Calculated properties

Hf₄NbC₅ (1 0 0) [I4/m] (d_slab = 3.6 Å) was studied in r2SCAN, where its surface formation energy equals 2.8 J/m^2.
Within WC, TiAu₂Al [Fm3̄m] is found to have an electronic DOS in a window of about ±0.4 eV centered on the Fermi energy of 0.653 states/eV per atom.